{"formula": "Sr3Pt4In2", "sg": "#12", "xc": "r2SCAN", "elastic constant C11 [GPa]": 91.3, "elastic constant C12 [GPa]": 49.9, "elastic constant C13 [GPa]": 47.7, "elastic constant C22 [GPa]": 135, "elastic constant C23 [GPa]": 74.2, "elastic constant C33 [GPa]": 113}
{"formula": "CaSeO4", "sg": "#181", "xc": "r2SCAN", "r²SCAN bandgap excluding SOC [eV]": 4.72}